| Formula | Space group | Method | Remark | Result | measured |
|---|---|---|---|---|---|
| rhombohedral indium zinc sulfide | - | r2SCAN+rVV10 | - | phononic thermal conductivity κ<sub>ph</sub> parallel to the crystallographic a axis at 300 K from the BTE at the r2SCAN level 5.43 W/m-K; b-axis κ<sub>l</sub> at T = 300 K obtained by solving the BTE with the r²SCAN functional 5.43 W/m-K; lattice thermal conductivity along the c axis at 300 K (BTE, r2SCAN) 1.49 W/m-K; cutoff MFP giving half of the total lattice thermal conductivity at 300 K by the BTE with the r2SCAN meta-GGA 33.8 nm; direction-averaged phonon thermal conductivity of the isotopically pure crystal at 300 K from the Boltzmann transport equation with r2SCAN 4.19 W/m-K; Γ<sub>4ph</sub>/Γ<sub>total</sub> of heat-carrying phonons at 300 K (r2SCAN, BTE) 13.1 % | - |
| tetragonal AgErTe<sub>2</sub> | P-42<sub>1</sub>m | r2SCAN+rVV10 | - | phononic thermal conductivity κ<sub>ph</sub> parallel to the crystallographic a axis at 300 K from the BTE at the r2SCAN level 1.26 W/m-K; b-axis κ<sub>l</sub> at T = 300 K obtained by solving the BTE with the r²SCAN functional 1.26 W/m-K; lattice thermal conductivity along the c axis at 300 K (BTE, r2SCAN) 1.20 W/m-K; cutoff MFP giving half of the total lattice thermal conductivity at 300 K by the BTE with the r2SCAN meta-GGA 32.6 nm; direction-averaged phonon thermal conductivity of the isotopically pure crystal at 300 K from the Boltzmann transport equation with r2SCAN 1.24 W/m-K; Γ<sub>4ph</sub>/Γ<sub>total</sub> of heat-carrying phonons at 300 K (r2SCAN, BTE) 12.0 % | - |
| gahnite (zinc aluminate) | - | r²SCAN | - | phononic thermal conductivity κ<sub>ph</sub> parallel to the crystallographic a axis at 300 K from the BTE at the r2SCAN level 29.18 W/m-K; b-axis κ<sub>l</sub> at T = 300 K obtained by solving the BTE with the r²SCAN functional 29.18 W/m-K; lattice thermal conductivity along the c axis at 300 K (BTE, r2SCAN) 29.18 W/m-K; cutoff MFP giving half of the total lattice thermal conductivity at 300 K by the BTE with the r2SCAN meta-GGA 108.9 nm; direction-averaged phonon thermal conductivity of the isotopically pure crystal at 300 K from the Boltzmann transport equation with r2SCAN 30.03 W/m-K; Γ<sub>4ph</sub>/Γ<sub>total</sub> of heat-carrying phonons at 300 K (r2SCAN, BTE) 3.0 % | thermal conductivity = 27.3 W/(m K) (ceramic, 97.0% dense, xenon flash) |
| ZrSnO4 | Cmmm | r2SCAN+rVV10 | - | phononic thermal conductivity κ<sub>ph</sub> parallel to the crystallographic a axis at 300 K from the BTE at the r2SCAN level 25.02 W/m-K; b-axis κ<sub>l</sub> at T = 300 K obtained by solving the BTE with the r²SCAN functional 26.44 W/m-K; lattice thermal conductivity along the c axis at 300 K (BTE, r2SCAN) 40.00 W/m-K; cutoff MFP giving half of the total lattice thermal conductivity at 300 K by the BTE with the r2SCAN meta-GGA 62.4 nm; direction-averaged phonon thermal conductivity of the isotopically pure crystal at 300 K from the Boltzmann transport equation with r2SCAN 31.37 W/m-K; Γ<sub>4ph</sub>/Γ<sub>total</sub> of heat-carrying phonons at 300 K (r2SCAN, BTE) 3.8 % | - |
| rhombohedral InS<sub>6</sub>Sc<sub>3</sub> | R3 | r²SCAN | - | phononic thermal conductivity κ<sub>ph</sub> parallel to the crystallographic a axis at 300 K from the BTE at the r2SCAN level 2.75 W/m-K; b-axis κ<sub>l</sub> at T = 300 K obtained by solving the BTE with the r²SCAN functional 2.75 W/m-K; lattice thermal conductivity along the c axis at 300 K (BTE, r2SCAN) 3.14 W/m-K; cutoff MFP giving half of the total lattice thermal conductivity at 300 K by the BTE with the r2SCAN meta-GGA 47.9 nm; direction-averaged phonon thermal conductivity of the isotopically pure crystal at 300 K from the Boltzmann transport equation with r2SCAN 2.88 W/m-K; proportion of the scattering of heat-conducting phonons due to four-phonon processes at 300 K with the r²SCAN meta-GGA 5.92 % | - |
| cubic CaO<sub>4</sub>Y<sub>2</sub> | Fd-3m | r²SCAN | - | phononic thermal conductivity κ<sub>ph</sub> parallel to the crystallographic a axis at 300 K from the BTE at the r2SCAN level 16.72 W/m-K; b-axis κ<sub>l</sub> at T = 300 K obtained by solving the BTE with the r²SCAN functional 16.72 W/m-K; lattice thermal conductivity along the c axis at 300 K (BTE, r2SCAN) 16.72 W/m-K; cutoff MFP giving half of the total lattice thermal conductivity at 300 K by the BTE with the r2SCAN meta-GGA 129.4 nm; direction-averaged phonon thermal conductivity of the isotopically pure crystal at 300 K from the Boltzmann transport equation with r2SCAN 16.76 W/m-K; Γ<sub>4ph</sub>/Γ<sub>total</sub> of heat-carrying phonons at 300 K (r2SCAN, BTE) 3.6 % | - |
| RuSn | P213 | r²SCAN | - | phononic thermal conductivity κ<sub>ph</sub> parallel to the crystallographic a axis at 300 K from the BTE at the r2SCAN level 5.02 W/m-K; b-axis κ<sub>l</sub> at T = 300 K obtained by solving the BTE with the r²SCAN functional 5.02 W/m-K; lattice thermal conductivity along the c axis at 300 K (BTE, r2SCAN) 5.02 W/m-K; cutoff MFP giving half of the total lattice thermal conductivity at 300 K by the BTE with the r2SCAN meta-GGA 20.6 nm; direction-averaged phonon thermal conductivity of the isotopically pure crystal at 300 K from the Boltzmann transport equation with r2SCAN 5.17 W/m-K; Γ<sub>4ph</sub>/Γ<sub>total</sub> of heat-carrying phonons at 300 K (r2SCAN, BTE) 5.0 % | - |
| 2H-WTe2 | P63/mmc | r2SCAN+rVV10 | - | phononic thermal conductivity κ<sub>ph</sub> parallel to the crystallographic a axis at 300 K from the BTE at the r2SCAN level 26.06 W/m-K; b-axis κ<sub>l</sub> at T = 300 K obtained by solving the BTE with the r²SCAN functional 26.06 W/m-K; lattice thermal conductivity along the c axis at 300 K (BTE, r2SCAN) 2.33 W/m-K; cutoff MFP giving half of the total lattice thermal conductivity at 300 K by the BTE with the r2SCAN meta-GGA 120.2 nm; direction-averaged phonon thermal conductivity of the isotopically pure crystal at 300 K from the Boltzmann transport equation with r2SCAN 18.67 W/m-K; Γ<sub>4ph</sub>/Γ<sub>total</sub> of heat-carrying phonons at 300 K (r2SCAN, BTE) 3.7 % | - |
| Mg3ZnO4 | Cm | r²SCAN | - | phononic thermal conductivity κ<sub>ph</sub> parallel to the crystallographic a axis at 300 K from the BTE at the r2SCAN level 31.83 W/m-K; b-axis κ<sub>l</sub> at T = 300 K obtained by solving the BTE with the r²SCAN functional 41.41 W/m-K; lattice thermal conductivity along the c axis at 300 K (BTE, r2SCAN) 30.68 W/m-K; cutoff MFP giving half of the total lattice thermal conductivity at 300 K by the BTE with the r2SCAN meta-GGA 66.3 nm; direction-averaged phonon thermal conductivity of the isotopically pure crystal at 300 K from the Boltzmann transport equation with r2SCAN 37.06 W/m-K; Γ<sub>4ph</sub>/Γ<sub>total</sub> of heat-carrying phonons at 300 K (r2SCAN, BTE) 4.7 % | - |
| rhombohedral GeSi<sub>3</sub>Te<sub>4</sub> | R3m | r2SCAN+rVV10 | without scattering by electrons | phononic thermal conductivity κ<sub>ph</sub> parallel to the crystallographic a axis at 300 K from the BTE at the r2SCAN level 5.13 W/m-K; b-axis κ<sub>l</sub> at T = 300 K obtained by solving the BTE with the r²SCAN functional 5.13 W/m-K; lattice thermal conductivity along the c axis at 300 K (BTE, r2SCAN) 3.87 W/m-K; direction-averaged phonon thermal conductivity of the isotopically pure crystal at 300 K from the Boltzmann transport equation with r2SCAN 4.82 W/m-K; κ<sub>L</sub> along the highest-κ direction at 300 K (r2SCAN, BTE) 5.13 W/m-K | - |
| orthorhombic Cu<sub>2</sub>HgS<sub>4</sub>Si | Pmn2<sub>1</sub> | r²SCAN | - | phononic thermal conductivity κ<sub>ph</sub> parallel to the crystallographic a axis at 300 K from the BTE at the r2SCAN level 1.72 W/m-K; b-axis κ<sub>l</sub> at T = 300 K obtained by solving the BTE with the r²SCAN functional 1.18 W/m-K; lattice thermal conductivity along the c axis at 300 K (BTE, r2SCAN) 1.51 W/m-K; cutoff MFP giving half of the total lattice thermal conductivity at 300 K by the BTE with the r2SCAN meta-GGA 111.2 nm; direction-averaged phonon thermal conductivity of the isotopically pure crystal at 300 K from the Boltzmann transport equation with r2SCAN 1.48 W/m-K; Γ<sub>4ph</sub>/Γ<sub>total</sub> of heat-carrying phonons at 300 K (r2SCAN, BTE) 24.7 % | - |
| tetragonal In<sub>2</sub>PSb | I-42d | r2SCAN+rVV10 | - | phononic thermal conductivity κ<sub>ph</sub> parallel to the crystallographic a axis at 300 K from the BTE at the r2SCAN level 13.65 W/m-K; b-axis κ<sub>l</sub> at T = 300 K obtained by solving the BTE with the r²SCAN functional 13.65 W/m-K; lattice thermal conductivity along the c axis at 300 K (BTE, r2SCAN) 12.87 W/m-K; cutoff MFP giving half of the total lattice thermal conductivity at 300 K by the BTE with the r2SCAN meta-GGA 391.2 nm; direction-averaged phonon thermal conductivity of the isotopically pure crystal at 300 K from the Boltzmann transport equation with r2SCAN 13.43 W/m-K; Γ<sub>4ph</sub>/Γ<sub>total</sub> of heat-carrying phonons at 300 K (r2SCAN, BTE) 16.5 % | - |
| cubic Be<sub>3</sub>Se<sub>4</sub>Zn | P-43m | r2SCAN+rVV10 | - | phononic thermal conductivity κ<sub>ph</sub> parallel to the crystallographic a axis at 300 K from the BTE at the r2SCAN level 29.44 W/m-K; b-axis κ<sub>l</sub> at T = 300 K obtained by solving the BTE with the r²SCAN functional 29.44 W/m-K; lattice thermal conductivity along the c axis at 300 K (BTE, r2SCAN) 29.44 W/m-K; cutoff MFP giving half of the total lattice thermal conductivity at 300 K by the BTE with the r2SCAN meta-GGA 157.2 nm; direction-averaged phonon thermal conductivity of the isotopically pure crystal at 300 K from the Boltzmann transport equation with r2SCAN 33.67 W/m-K; Γ<sub>4ph</sub>/Γ<sub>total</sub> of heat-carrying phonons at 300 K (r2SCAN, BTE) 6.4 % | - |
| triclinic N<sub>3</sub>SrW | P1 | r²SCAN | - | phononic thermal conductivity κ<sub>ph</sub> parallel to the crystallographic a axis at 300 K from the BTE at the r2SCAN level 9.44 W/m-K; b-axis κ<sub>l</sub> at T = 300 K obtained by solving the BTE with the r²SCAN functional 5.26 W/m-K; lattice thermal conductivity along the c axis at 300 K (BTE, r2SCAN) 5.15 W/m-K; cutoff MFP giving half of the total lattice thermal conductivity at 300 K by the BTE with the r2SCAN meta-GGA 33.3 nm; direction-averaged phonon thermal conductivity of the isotopically pure crystal at 300 K from the Boltzmann transport equation with r2SCAN 6.97 W/m-K; Γ<sub>4ph</sub>/Γ<sub>total</sub> of heat-carrying phonons at 300 K (r2SCAN, BTE) 7.5 % | - |
| Sm2Pt2O7 | Fd-3m | r²SCAN | - | phononic thermal conductivity κ<sub>ph</sub> parallel to the crystallographic a axis at 300 K from the BTE at the r2SCAN level 16.30 W/m-K; b-axis κ<sub>l</sub> at T = 300 K obtained by solving the BTE with the r²SCAN functional 16.30 W/m-K; lattice thermal conductivity along the c axis at 300 K (BTE, r2SCAN) 16.30 W/m-K; cutoff MFP giving half of the total lattice thermal conductivity at 300 K by the BTE with the r2SCAN meta-GGA 204.4 nm; direction-averaged phonon thermal conductivity of the isotopically pure crystal at 300 K from the Boltzmann transport equation with r2SCAN 16.60 W/m-K; Γ<sub>4ph</sub>/Γ<sub>total</sub> of heat-carrying phonons at 300 K (r2SCAN, BTE) 5.7 % | - |
| tetragonal AgAlTe<sub>4</sub>Zn<sub>2</sub> | I-42m | r2SCAN+rVV10 | - | phononic thermal conductivity κ<sub>ph</sub> parallel to the crystallographic a axis at 300 K from the BTE at the r2SCAN level 4.67 W/m-K; b-axis κ<sub>l</sub> at T = 300 K obtained by solving the BTE with the r²SCAN functional 4.67 W/m-K; lattice thermal conductivity along the c axis at 300 K (BTE, r2SCAN) 4.09 W/m-K; cutoff MFP giving half of the total lattice thermal conductivity at 300 K by the BTE with the r2SCAN meta-GGA 143.9 nm; direction-averaged phonon thermal conductivity of the isotopically pure crystal at 300 K from the Boltzmann transport equation with r2SCAN 4.53 W/m-K; Γ<sub>4ph</sub>/Γ<sub>total</sub> of heat-carrying phonons at 300 K (r2SCAN, BTE) 22.0 % | - |
| orthorhombic Ca<sub>2</sub>FP | Pmmn | r²SCAN | - | phononic thermal conductivity κ<sub>ph</sub> parallel to the crystallographic a axis at 300 K from the BTE at the r2SCAN level 6.62 W/m-K; b-axis κ<sub>l</sub> at T = 300 K obtained by solving the BTE with the r²SCAN functional 8.08 W/m-K; lattice thermal conductivity along the c axis at 300 K (BTE, r2SCAN) 5.34 W/m-K; cutoff MFP giving half of the total lattice thermal conductivity at 300 K by the BTE with the r2SCAN meta-GGA 16.3 nm; direction-averaged phonon thermal conductivity of the isotopically pure crystal at 300 K from the Boltzmann transport equation with r2SCAN 6.76 W/m-K; Γ<sub>4ph</sub>/Γ<sub>total</sub> of heat-carrying phonons at 300 K (r2SCAN, BTE) 11.5 % | - |
| tetragonal CdMgP<sub>4</sub>Sn<sub>2</sub> | I-4 | r2SCAN+rVV10 | - | phononic thermal conductivity κ<sub>ph</sub> parallel to the crystallographic a axis at 300 K from the BTE at the r2SCAN level 14.45 W/m-K; b-axis κ<sub>l</sub> at T = 300 K obtained by solving the BTE with the r²SCAN functional 14.45 W/m-K; lattice thermal conductivity along the c axis at 300 K (BTE, r2SCAN) 14.53 W/m-K; cutoff MFP giving half of the total lattice thermal conductivity at 300 K by the BTE with the r2SCAN meta-GGA 309.0 nm; direction-averaged phonon thermal conductivity of the isotopically pure crystal at 300 K from the Boltzmann transport equation with r2SCAN 15.23 W/m-K; Γ<sub>4ph</sub>/Γ<sub>total</sub> of heat-carrying phonons at 300 K (r2SCAN, BTE) 15.1 % | - |
| monoclinic AsCd<sub>2</sub>P<sub>3</sub>Sn<sub>2</sub> | C2 | r²SCAN | - | phononic thermal conductivity κ<sub>ph</sub> parallel to the crystallographic a axis at 300 K from the BTE at the r2SCAN level 13.16 W/m-K; b-axis κ<sub>l</sub> at T = 300 K obtained by solving the BTE with the r²SCAN functional 11.93 W/m-K; lattice thermal conductivity along the c axis at 300 K (BTE, r2SCAN) 13.01 W/m-K; cutoff MFP giving half of the total lattice thermal conductivity at 300 K by the BTE with the r2SCAN meta-GGA 374.9 nm; direction-averaged phonon thermal conductivity of the isotopically pure crystal at 300 K from the Boltzmann transport equation with r2SCAN 13.16 W/m-K; Γ<sub>4ph</sub>/Γ<sub>total</sub> of heat-carrying phonons at 300 K (r2SCAN, BTE) 15.2 % | - |
| Ag2Ga2Te3Se | C2 | r2SCAN+rVV10 | - | phononic thermal conductivity κ<sub>ph</sub> parallel to the crystallographic a axis at 300 K from the BTE at the r2SCAN level 1.04 W/m-K; b-axis κ<sub>l</sub> at T = 300 K obtained by solving the BTE with the r²SCAN functional 1.09 W/m-K; lattice thermal conductivity along the c axis at 300 K (BTE, r2SCAN) 1.09 W/m-K; cutoff MFP giving half of the total lattice thermal conductivity at 300 K by the BTE with the r2SCAN meta-GGA 21.5 nm; direction-averaged phonon thermal conductivity of the isotopically pure crystal at 300 K from the Boltzmann transport equation with r2SCAN 1.06 W/m-K; Γ<sub>4ph</sub>/Γ<sub>total</sub> of heat-carrying phonons at 300 K (r2SCAN, BTE) 25.2 % | - |
| tetragonal MgTe<sub>4</sub>Zn<sub>3</sub> | I-42m | r2SCAN+rVV10 | - | phononic thermal conductivity κ<sub>ph</sub> parallel to the crystallographic a axis at 300 K from the BTE at the r2SCAN level 12.97 W/m-K; b-axis κ<sub>l</sub> at T = 300 K obtained by solving the BTE with the r²SCAN functional 12.97 W/m-K; lattice thermal conductivity along the c axis at 300 K (BTE, r2SCAN) 12.57 W/m-K; cutoff MFP giving half of the total lattice thermal conductivity at 300 K by the BTE with the r2SCAN meta-GGA 395.0 nm; direction-averaged phonon thermal conductivity of the isotopically pure crystal at 300 K from the Boltzmann transport equation with r2SCAN 13.21 W/m-K; Γ<sub>4ph</sub>/Γ<sub>total</sub> of heat-carrying phonons at 300 K (r2SCAN, BTE) 21.7 % | - |
| rhombohedral FeMn<sub>2</sub>O<sub>6</sub>Ta | R3 | r²SCAN | without scattering by spins | phononic thermal conductivity κ<sub>ph</sub> parallel to the crystallographic a axis at 300 K from the BTE at the r2SCAN level 4.26 W/m-K; b-axis κ<sub>l</sub> at T = 300 K obtained by solving the BTE with the r²SCAN functional 4.26 W/m-K; lattice thermal conductivity along the c axis at 300 K (BTE, r2SCAN) 4.37 W/m-K; direction-averaged phonon thermal conductivity of the isotopically pure crystal at 300 K from the Boltzmann transport equation with r2SCAN 4.29 W/m-K; highest directional κ<sub>L</sub> at 300 K (r2SCAN) 4.37 W/m-K | - |
| Ga4GeSb2Te | I-42m | r2SCAN+rVV10 | - | phononic thermal conductivity κ<sub>ph</sub> parallel to the crystallographic a axis at 300 K from the BTE at the r2SCAN level 14.02 W/m-K; b-axis κ<sub>l</sub> at T = 300 K obtained by solving the BTE with the r²SCAN functional 14.02 W/m-K; lattice thermal conductivity along the c axis at 300 K (BTE, r2SCAN) 12.33 W/m-K; cutoff MFP giving half of the total lattice thermal conductivity at 300 K by the BTE with the r2SCAN meta-GGA 125.4 nm; direction-averaged phonon thermal conductivity of the isotopically pure crystal at 300 K from the Boltzmann transport equation with r2SCAN 13.75 W/m-K; r2SCAN+rVV10 four-phonon scattering fraction for heat-carrying modes at 300 K 11.4 % | - |
| monoclinic Ca<sub>2</sub>GaGeN | P2<sub>1</sub>/m | r²SCAN | - | phononic thermal conductivity κ<sub>ph</sub> parallel to the crystallographic a axis at 300 K from the BTE at the r2SCAN level 3.96 W/m-K; b-axis κ<sub>l</sub> at T = 300 K obtained by solving the BTE with the r²SCAN functional 4.53 W/m-K; lattice thermal conductivity along the c axis at 300 K (BTE, r2SCAN) 2.18 W/m-K; cutoff MFP giving half of the total lattice thermal conductivity at 300 K by the BTE with the r2SCAN meta-GGA 42.3 nm; direction-averaged phonon thermal conductivity of the isotopically pure crystal at 300 K from the Boltzmann transport equation with r2SCAN 3.67 W/m-K; Γ<sub>4ph</sub>/Γ<sub>total</sub> of heat-carrying phonons at 300 K (r2SCAN, BTE) 5.0 % | - |
| triclinic Ba<sub>3</sub>Ga<sub>4</sub>O<sub>9</sub> | P-1 | r²SCAN | - | phononic thermal conductivity κ<sub>ph</sub> parallel to the crystallographic a axis at 300 K from the BTE at the r2SCAN level 1.40 W/m-K; b-axis κ<sub>l</sub> at T = 300 K obtained by solving the BTE with the r²SCAN functional 1.52 W/m-K; lattice thermal conductivity along the c axis at 300 K (BTE, r2SCAN) 1.57 W/m-K; cutoff MFP giving half of the total lattice thermal conductivity at 300 K by the BTE with the r2SCAN meta-GGA 19.9 nm; direction-averaged phonon thermal conductivity of the isotopically pure crystal at 300 K from the Boltzmann transport equation with r2SCAN 1.51 W/m-K; Γ<sub>4ph</sub>/Γ<sub>total</sub> of heat-carrying phonons at 300 K (r2SCAN, BTE) 25.8 % | - |
| orthorhombic Gd<sub>7</sub>Pt<sub>2</sub>Te<sub>2</sub> | Imm2 | r²SCAN | without scattering by electrons or spins; metallic, and in good metals electrons carry most of the heat; the lattice part leaves out scattering by electrons, so may be too high | phononic thermal conductivity κ<sub>ph</sub> parallel to the crystallographic a axis at 300 K from the BTE at the r2SCAN level 1.03 W/m-K; b-axis κ<sub>l</sub> at T = 300 K obtained by solving the BTE with the r²SCAN functional 0.71 W/m-K; lattice thermal conductivity along the c axis at 300 K (BTE, r2SCAN) 0.63 W/m-K; direction-averaged phonon thermal conductivity of the isotopically pure crystal at 300 K from the Boltzmann transport equation with r2SCAN 0.79 W/m-K; κ<sub>L</sub> along the highest-κ direction at 300 K (r2SCAN, BTE) 1.03 W/m-K | - |
| orthorhombic calcium tellurate (CaTeO<sub>4</sub>) | Pbcn | r²SCAN | - | phononic thermal conductivity κ<sub>ph</sub> parallel to the crystallographic a axis at 300 K from the BTE at the r2SCAN level 4.98 W/m-K; b-axis κ<sub>l</sub> at T = 300 K obtained by solving the BTE with the r²SCAN functional 4.24 W/m-K; lattice thermal conductivity along the c axis at 300 K (BTE, r2SCAN) 7.73 W/m-K; cutoff MFP giving half of the total lattice thermal conductivity at 300 K by the BTE with the r2SCAN meta-GGA 52.9 nm; direction-averaged phonon thermal conductivity of the isotopically pure crystal at 300 K from the Boltzmann transport equation with r2SCAN 5.72 W/m-K; Γ<sub>4ph</sub>/Γ<sub>total</sub> of heat-carrying phonons at 300 K (r2SCAN, BTE) 3.5 % | - |
| monoclinic Mg<sub>3</sub>STe<sub>2</sub> | Cc | r2SCAN+rVV10 | - | phononic thermal conductivity κ<sub>ph</sub> parallel to the crystallographic a axis at 300 K from the BTE at the r2SCAN level 7.56 W/m-K; b-axis κ<sub>l</sub> at T = 300 K obtained by solving the BTE with the r²SCAN functional 6.36 W/m-K; lattice thermal conductivity along the c axis at 300 K (BTE, r2SCAN) 7.44 W/m-K; cutoff MFP giving half of the total lattice thermal conductivity at 300 K by the BTE with the r2SCAN meta-GGA 127.7 nm; direction-averaged phonon thermal conductivity of the isotopically pure crystal at 300 K from the Boltzmann transport equation with r2SCAN 7.33 W/m-K; Γ<sub>4ph</sub>/Γ<sub>total</sub> of heat-carrying phonons at 300 K (r2SCAN, BTE) 12.8 % | - |
| zinc-blende cadmium selenide | - | r2SCAN+rVV10 | - | phononic thermal conductivity κ<sub>ph</sub> parallel to the crystallographic a axis at 300 K from the BTE at the r2SCAN level 7.13 W/m-K; b-axis κ<sub>l</sub> at T = 300 K obtained by solving the BTE with the r²SCAN functional 7.13 W/m-K; lattice thermal conductivity along the c axis at 300 K (BTE, r2SCAN) 7.13 W/m-K; cutoff MFP giving half of the total lattice thermal conductivity at 300 K by the BTE with the r2SCAN meta-GGA 152.2 nm; direction-averaged phonon thermal conductivity of the isotopically pure crystal at 300 K from the Boltzmann transport equation with r2SCAN 7.37 W/m-K; Γ<sub>4ph</sub>/Γ<sub>total</sub> of heat-carrying phonons at 300 K (r2SCAN, BTE) 41.6 % | CdSe (hexagonal, P63mc): thermal conductivity = 6.9 W/(m K) (single crystal, along c); CdSe (hexagonal, point group 6mm, P63mc): thermal conductivity = 6.2 W/(m K) (single crystal, in the basal plane, 293 K) |
| orthorhombic Ni<sub>3</sub>S<sub>8</sub>Ta<sub>2</sub> | Pbam | r²SCAN | - | phononic thermal conductivity κ<sub>ph</sub> parallel to the crystallographic a axis at 300 K from the BTE at the r2SCAN level 7.09 W/m-K; b-axis κ<sub>l</sub> at T = 300 K obtained by solving the BTE with the r²SCAN functional 4.72 W/m-K; lattice thermal conductivity along the c axis at 300 K (BTE, r2SCAN) 37.73 W/m-K; cutoff MFP giving half of the total lattice thermal conductivity at 300 K by the BTE with the r2SCAN meta-GGA 111.1 nm; direction-averaged phonon thermal conductivity of the isotopically pure crystal at 300 K from the Boltzmann transport equation with r2SCAN 17.17 W/m-K; Γ<sub>4ph</sub>/Γ<sub>total</sub> of heat-carrying phonons at 300 K (r2SCAN, BTE) 3.4 % | - |
| orthorhombic Ba<sub>2</sub>Sb<sub>2</sub>Zn | Ibam | r²SCAN | - | phononic thermal conductivity κ<sub>ph</sub> parallel to the crystallographic a axis at 300 K from the BTE at the r2SCAN level 1.46 W/m-K; b-axis κ<sub>l</sub> at T = 300 K obtained by solving the BTE with the r²SCAN functional 1.20 W/m-K; lattice thermal conductivity along the c axis at 300 K (BTE, r2SCAN) 1.69 W/m-K; cutoff MFP giving half of the total lattice thermal conductivity at 300 K by the BTE with the r2SCAN meta-GGA 22.0 nm; direction-averaged phonon thermal conductivity of the isotopically pure crystal at 300 K from the Boltzmann transport equation with r2SCAN 1.45 W/m-K; Γ<sub>4ph</sub>/Γ<sub>total</sub> of heat-carrying phonons at 300 K (r2SCAN, BTE) 6.2 % | - |
| cubic C<sub>3</sub>Sc<sub>4</sub> | I-43d | r²SCAN | - | phononic thermal conductivity κ<sub>ph</sub> parallel to the crystallographic a axis at 300 K from the BTE at the r2SCAN level 10.55 W/m-K; b-axis κ<sub>l</sub> at T = 300 K obtained by solving the BTE with the r²SCAN functional 10.55 W/m-K; lattice thermal conductivity along the c axis at 300 K (BTE, r2SCAN) 10.55 W/m-K; cutoff MFP giving half of the total lattice thermal conductivity at 300 K by the BTE with the r2SCAN meta-GGA 19.4 nm; Γ<sub>4ph</sub>/Γ<sub>total</sub> of heat-carrying phonons at 300 K (r2SCAN, BTE) 12.1 %; κ<sub>L</sub> along the highest-κ direction at 300 K (r2SCAN, BTE) 10.55 W/m-K | - |